Calculated properties

Formula  System  Method  Remark  Adsorption energy before reaction (negative if bound) [eV]  Reaction energy from separated reactants to separated products [eV]  Reaction energy to the adsorbed product state, referenced to the separated reactants, before desorption [eV]  Desorption energy of the gas-phase product [eV]
H-terminated Si(001)-(2×1) under +1.5% in-plane strain  reaction Ge2H6(g) + H* → GeH3* + GeH4(g) (exchange with a surface group; the molecule's Ge atom gives one of its own H atoms to the leaving group, and takes the surface's) at a surface Si atom, 2.44 nm² surface cell  ωB97M-V//r²SCAN+rVV10 with a CCSD(T) cluster correction  not checked against measurements  -0.51  -0.18  -0.47  0.29